Relaxed structures from a DFT study of the gas-phase reaction MoH2Cp2 + Si(OH)3(Si(OH)3) → MoH(Si(OH)3)Cp2 + SiH(OH)3; second reactant: a molecular model of an oxygen vacancy, surface modeled: silica

They can include metastable forms and fragments. Learned potentials proposed many of the starting structures.

A free molecule (10 C, 14 H, 1 Mo, 3 O and 1 Si atoms, singlet), relaxed in ωB97X-D3(BJ):
29
pbc="F F F"
Mo -0.16 -0.468 -0.171
C 1.248 -2.134 -0.677
H 1.173 -2.689 -1.611
C 2.04 -0.96 -0.47
H 2.668 -0.453 -1.2
C 1.893 -0.587 0.893
H 2.406 0.232 1.389
C 1.004 -1.516 1.513
H 0.695 -1.485 2.555
C 0.595 -2.481 0.551
H -0.041 -3.345 0.734
C -2.198 0.395 -0.727
H -2.883 0.776 0.026
C -1.22 1.186 -1.406
H -1.082 2.258 -1.298
C -0.507 0.335 -2.286
H 0.309 0.639 -2.94
C -1.063 -0.978 -2.165
H -0.752 -1.851 -2.735
C -2.116 -0.951 -1.196
H -2.771 -1.774 -0.918
H -1.047 -0.314 1.254
O 0.712 1.586 2.617
H 0.066 1.183 3.206
Si 0.203 1.656 1.014
O -1.194 2.584 1.101
H -1.135 3.3 1.741
O 1.418 2.568 0.328
H 1.742 3.289 0.878

The products' complex (10 C, 18 H, 1 Mo, 6 O and 2 Si atoms, singlet), relaxed in ωB97X-D3(BJ):
37
pbc="F F F"
Mo 1.091 -0.202 -0.393
C 2.459 1.467 -1.145
H 3.415 1.704 -0.681
C 1.216 2.071 -0.832
H 1.053 2.868 -0.111
C 0.216 1.484 -1.666
H -0.844 1.73 -1.646
C 0.83 0.521 -2.519
H 0.339 -0.05 -3.304
C 2.225 0.519 -2.192
H 2.987 -0.088 -2.676
C 0.541 -2.168 0.65
H -0.48 -2.404 0.941
C 1.134 -2.454 -0.612
H 0.67 -2.997 -1.432
C 2.477 -1.957 -0.555
H 3.216 -2.039 -1.349
C 2.7 -1.364 0.729
H 3.621 -0.909 1.088
C 1.502 -1.507 1.476
H 1.361 -1.216 2.514
H -0.582 -0.286 -0.295
H -2.638 -0.949 -1.58
O -0.915 2.238 1.259
H -1.687 2.017 0.714
Si 0.096 0.945 1.537
O 1.183 1.59 2.622
H 0.867 2.387 3.062
O -0.887 -0.13 2.425
H -1.237 0.272 3.229
Si -3.365 -0.411 -0.418
O -3.086 1.231 -0.395
H -3.89 1.757 -0.329
O -4.981 -0.62 -0.644
H -5.432 -1.123 0.041
O -2.971 -1.128 0.982
H -2.206 -0.8 1.507

The reactants' complex (10 C, 18 H, 1 Mo, 6 O and 2 Si atoms, singlet), relaxed in ωB97X-D3(BJ):
37
pbc="F F F"
Mo 1.226 -0.343 0.741
C 1.646 -2.052 2.17
H 2.337 -1.982 3.008
C 1.96 -2.442 0.825
H 2.945 -2.728 0.462
C 0.752 -2.444 0.053
H 0.638 -2.741 -0.988
C -0.306 -2.066 0.934
H -1.354 -1.966 0.653
C 0.241 -1.832 2.223
H -0.322 -1.523 3.101
C 3.07 0.93 1.066
H 3.683 0.888 1.964
C 2 1.839 0.822
H 1.623 2.582 1.522
C 1.493 1.607 -0.484
H 0.661 2.139 -0.944
C 2.241 0.548 -1.079
H 2.125 0.179 -2.096
C 3.223 0.136 -0.118
H 3.986 -0.623 -0.278
H -0.239 0.132 0.113
H 0.495 0.485 2.001
O -2.15 1.519 1.12
H -1.305 1.067 1.279
Si -2.539 1.749 -0.458
O -4.066 2.37 -0.429
H -4.613 2.088 0.311
O -1.593 2.876 -1.213
H -1.8 3.795 -1.011
Si -2.385 -0.142 -1.813
O -3.085 -1.359 -0.942
H -3.453 -2.084 -1.459
O -3.27 -0.007 -3.197
H -2.81 0.372 -3.952
O -0.857 -0.498 -2.312
H -0.198 -0.467 -1.595
